Computed values

Compound; Symmetry; Functional; Result
CsFSeTl2; P2_1/m, monoclinic; r2SCAN+rVV10; "electron density of states mass 0.59 m_e; effective density of conduction states at 300 K 1.1e+19 per cm³; distance to the next conduction band 0.74 eV; hole mass 0.49 m_e; hole density of states mass 1.3 m_e; effective density of valence states at 300 K 3.8e+19 per cm³"
Gd2H4Te; R-3m, rhombohedral; DFT (r2SCAN); "electron density of states mass 3.1 m_e; effective density of conduction states at 300 K 1.4e+20 per cm³; distance to the next conduction band of its spin 0.14 eV; hole mass 0.54 m_e; hole density of states mass 1.6 m_e; effective density of valence states at 300 K 5.1e+19 per cm³"
CaCl6NaPu; P-31c, trigonal; r2SCAN+rVV10; "electron density of states mass 24 m_e; effective density of conduction states at 300 K 3e+21 per cm³; distance to the next conduction band of its spin 0.00 eV; distance to the conduction bottom of the other spin 1.64 eV; hole density of states mass 26 m_e; effective density of valence states at 300 K 3.3e+21 per cm³"
BrCl2ILi4; Pmn2_1, orthorhombic; r2SCAN+rVV10; "electron density of states mass 0.44 m_e; effective density of conduction states at 300 K 7.4e+18 per cm³; distance to the next conduction band 1.17 eV; hole mass 1.6 m_e; hole density of states mass 3.2 m_e; effective density of valence states at 300 K 1.5e+20 per cm³"
C4H2CsN3O4; P2_1/c, monoclinic; r2SCAN+rVV10; "electron density of states mass 3.1 m_e; effective density of conduction states at 300 K 1.4e+20 per cm³; distance to the next conduction band 0.06 eV; hole mass 11 m_e; hole density of states mass 12 m_e; effective density of valence states at 300 K 1e+21 per cm³"
Y2Zr2O7; P21; DFT (r2SCAN); "electron density of states mass 5.4 m_e; effective density of conduction states at 300 K 3.2e+20 per cm³; distance to the next conduction band 0.00 eV; hole mass 27 m_e; hole density of states mass 14 m_e; effective density of valence states at 300 K 1.3e+21 per cm³"
C11H12N2S; P-1; r2SCAN+rVV10; "electron density of states mass 7.4 m_e; effective density of conduction states at 300 K 5.1e+20 per cm³; distance to the next conduction band 0.01 eV; hole mass 5.5 m_e; hole density of states mass 12 m_e; effective density of valence states at 300 K 1e+21 per cm³"
CaO6TiW; P-31c, trigonal; DFT (r2SCAN); "electron density of states mass 21 m_e; effective density of conduction states at 300 K 2.5e+21 per cm³; distance to the next conduction band 0.00 eV; hole mass 3.3 m_e; hole density of states mass 8.4 m_e; effective density of valence states at 300 K 6.1e+20 per cm³"
BiCa2FeO6; C2/m, monoclinic; r2SCAN+U; "electron density of states mass 0.73 m_e; effective density of conduction states at 300 K 1.6e+19 per cm³; distance to the next conduction band of its spin 1.18 eV; hole mass 1.1 m_e; hole density of states mass 2.3 m_e; effective density of valence states at 300 K 8.8e+19 per cm³"
Fe13O30Ti7; P1, triclinic; r2SCAN+U; "electron density of states mass 4.4 m_e; effective density of conduction states at 300 K 2.3e+20 per cm³; distance to the next conduction band of its spin 0.07 eV; distance to the conduction bottom of the other spin 0.19 eV; hole mass 44 m_e; hole density of states mass 13 m_e"
ordered KI0.25Cl0.75; Cmmm, orthorhombic; r2SCAN+rVV10; "electron density of states mass 0.42 m_e; effective density of conduction states at 300 K 6.9e+18 per cm³; distance to the next conduction band 0.94 eV; hole mass 1.9 m_e; hole density of states mass 5.2 m_e; effective density of valence states at 300 K 3e+20 per cm³"
IrO4Sc; P2_1/c, monoclinic; DFT (r2SCAN); "electron density of states mass 3.5 m_e; effective density of conduction states at 300 K 1.6e+20 per cm³; distance to the next conduction band of its spin 0.00 eV; hole mass 4.8 m_e; hole density of states mass 11 m_e; effective density of valence states at 300 K 8.9e+20 per cm³"
C17H14O7; P-1, triclinic; r2SCAN+rVV10; "electron density of states mass 7.4 m_e; effective density of conduction states at 300 K 5.1e+20 per cm³; distance to the next conduction band 0.04 eV; hole mass 3.1 m_e; hole density of states mass 2.8 m_e; effective density of valence states at 300 K 1.2e+20 per cm³"
B2Cl8NaRb; R-3m, rhombohedral; r2SCAN+rVV10; "electron density of states mass 1.3 m_e; effective density of conduction states at 300 K 3.5e+19 per cm³; distance to the next conduction band 0.17 eV; hole mass 4.6 m_e; hole density of states mass 12 m_e; effective density of valence states at 300 K 1e+21 per cm³"
CuO8S2Sr; P-1, triclinic; DFT (r2SCAN); "electron density of states mass 16 m_e; effective density of conduction states at 300 K 1.5e+21 per cm³; distance to the next conduction band of its spin 4.21 eV; hole mass 14 m_e; hole density of states mass 11 m_e; effective density of valence states at 300 K 8.8e+20 per cm³"
AsInNa2Te4; P2/m, monoclinic; r2SCAN+rVV10; "electron density of states mass 0.29 m_e; effective density of conduction states at 300 K 3.9e+18 per cm³; distance to the next conduction band 1.73 eV; hole mass 0.51 m_e; hole density of states mass 2.4 m_e; effective density of valence states at 300 K 9.5e+19 per cm³"
BaBi3Fe3O12Ti; R3, rhombohedral; r2SCAN+U; "electron density of states mass 8.6 m_e; effective density of conduction states at 300 K 6.3e+20 per cm³; distance to the next conduction band of its spin 0.08 eV; hole mass 8.9 m_e; hole density of states mass 12 m_e; effective density of valence states at 300 K 1.1e+21 per cm³"
O6SnSr4; R-3c, rhombohedral; DFT (r2SCAN); "electron density of states mass 0.37 m_e; effective density of conduction states at 300 K 5.6e+18 per cm³; distance to the next conduction band 0.93 eV; hole mass 7.0 m_e; hole density of states mass 16 m_e; effective density of valence states at 300 K 1.6e+21 per cm³"
Cs3F5Mn; I4/mcm, tetragonal; r2SCAN+U; "electron density of states mass 0.53 m_e; effective density of conduction states at 300 K 9.7e+18 per cm³; distance to the next conduction band of its spin 1.22 eV; hole density of states mass 34 m_e; effective density of valence states at 300 K 5e+21 per cm³; distance to the next valence band of its spin 0.00 eV"
DyHo3Li4S8; R-3m, rhombohedral; DFT (r2SCAN); "electron density of states mass 1.1 m_e; effective density of conduction states at 300 K 3e+19 per cm³; distance to the next conduction band 0.00 eV; hole mass 0.96 m_e; hole density of states mass 2.8 m_e; effective density of valence states at 300 K 1.1e+20 per cm³"
ordered ZnTe0.2Se0.8; R3m, rhombohedral; DFT (r2SCAN); "electron density of states mass 0.13 m_e; effective density of conduction states at 300 K 1.1e+18 per cm³; distance to the next conduction band 0.89 eV; hole mass 0.67 m_e; hole density of states mass 1.7 m_e; effective density of valence states at 300 K 5.4e+19 per cm³"
MgMn4O8; P-1, triclinic; r2SCAN+U; "electron density of states mass 4.8 m_e; effective density of conduction states at 300 K 2.6e+20 per cm³; distance to the next conduction band of its spin 0.23 eV; hole mass 3.0 m_e; hole density of states mass 5.5 m_e; effective density of valence states at 300 K 3.3e+20 per cm³"
TiP2S6; Fdd2; r2SCAN+rVV10; "electron density of states mass 6.9 m_e; effective density of conduction states at 300 K 4.5e+20 per cm³; distance to the next conduction band 0.00 eV; hole mass 1.9 m_e; hole density of states mass 4.5 m_e; effective density of valence states at 300 K 2.4e+20 per cm³"
C12H12Br4CuN2; P-1, triclinic; r2SCAN+rVV10; "electron density of states mass 7.8 m_e; effective density of conduction states at 300 K 5.5e+20 per cm³; distance to the next conduction band of its spin 1.42 eV; distance to the conduction bottom of the other spin 1.39 eV; hole mass 25 m_e; hole density of states mass 7.3 m_e"